Computed values

binary-encounter-Bethe (BEB) theory on Hartree-Fock orbitals with an ωB97M-V threshold gives gaseous GaMeCl2 (name: dichloro(methyl)gallium) (remark: not checked against measurements) an electron-impact TICS at 12 eV of 0.0904 Å², an electron-impact TICS at 15 eV of 1.27 Å², an electron-impact TICS at 20 eV of 4.09 Å², an electron-impact TICS at 30 eV of 7.86 Å², an electron-impact TICS at 50 eV of 11.0 Å² and an electron-impact TICS at 70 eV of 11.6 Å².

binary-encounter-Bethe (BEB) theory on Hartree-Fock orbitals with an ωB97M-V threshold gives gaseous ZnCl2(CO) (name: carbonyldichlorozinc) (remark: not checked against measurements) an electron-impact TICS at 12 eV of 0.134 Å², an electron-impact TICS at 15 eV of 1.43 Å², an electron-impact TICS at 20 eV of 3.83 Å², an electron-impact TICS at 30 eV of 7.32 Å², an electron-impact TICS at 50 eV of 10.4 Å² and an electron-impact TICS at 70 eV of 11.2 Å².

binary-encounter-Bethe (BEB) theory on Hartree-Fock orbitals with an ωB97M-V threshold gives gaseous InFBr2 (name: dibromofluoroindium) (remark: not checked against measurements) an electron-impact TICS at 12 eV of 0.114 Å², an electron-impact TICS at 15 eV of 1.65 Å², an electron-impact TICS at 20 eV of 4.40 Å², an electron-impact TICS at 30 eV of 7.86 Å², an electron-impact TICS at 50 eV of 10.8 Å² and an electron-impact TICS at 70 eV of 11.5 Å².

binary-encounter-Bethe (BEB) theory on Hartree-Fock orbitals with an ωB97M-V threshold predicts that gaseous TiBr4 (name: titanium tetrabromide) (remark: not checked against measurements; Hartree-Fock's electronic state may differ from DFT's) has an electron-impact TICS at 12 eV of 0.599 Å², an electron-impact TICS at 15 eV of 3.17 Å², an electron-impact TICS at 20 eV of 8.09 Å², an electron-impact TICS at 30 eV of 13.7 Å², an electron-impact TICS at 50 eV of 17.7 Å² and an electron-impact TICS at 70 eV of 18.0 Å².

binary-encounter-Bethe (BEB) theory on Hartree-Fock orbitals with an ωB97M-V threshold gives gaseous GeF(OH) (name: fluoro(hydroxo)germanium) (remark: not checked against measurements) an electron-impact TICS at 12 eV of 0.0926 Å², an electron-impact TICS at 15 eV of 0.472 Å², an electron-impact TICS at 20 eV of 1.46 Å², an electron-impact TICS at 30 eV of 3.24 Å², an electron-impact TICS at 50 eV of 4.87 Å² and an electron-impact TICS at 70 eV of 5.40 Å².

binary-encounter-Bethe (BEB) theory on Hartree-Fock orbitals with an ωB97M-V threshold predicts that gaseous GeH3(OH) (name: hydroxygermane) (remark: not checked against measurements) has an electron-impact TICS at 12 eV of 0.0978 Å², an electron-impact TICS at 15 eV of 0.666 Å², an electron-impact TICS at 20 eV of 2.02 Å², an electron-impact TICS at 30 eV of 4.08 Å², an electron-impact TICS at 50 eV of 5.70 Å² and an electron-impact TICS at 70 eV of 6.05 Å².

binary-encounter-Bethe (BEB) theory on Hartree-Fock orbitals with an ωB97M-V threshold predicts that gaseous GaFI2 (name: fluorodiiodogallium) (remark: not checked against measurements) has an electron-impact TICS at 12 eV of 0.811 Å², an electron-impact TICS at 15 eV of 3.04 Å², an electron-impact TICS at 20 eV of 6.22 Å², an electron-impact TICS at 30 eV of 10.0 Å², an electron-impact TICS at 50 eV of 12.6 Å² and an electron-impact TICS at 70 eV of 12.8 Å².

binary-encounter-Bethe (BEB) theory on Hartree-Fock orbitals with an ωB97M-V threshold predicts that gaseous WH2F4 (name: tetrafluorodihydridotungsten) (remark: not checked against measurements; Hartree-Fock's electronic state may differ from DFT's) has an electron-impact TICS at 12 eV of 0.000917 Å², an electron-impact TICS at 15 eV of 0.204 Å², an electron-impact TICS at 20 eV of 0.891 Å², an electron-impact TICS at 30 eV of 3.45 Å², an electron-impact TICS at 50 eV of 6.19 Å² and an electron-impact TICS at 70 eV of 7.37 Å².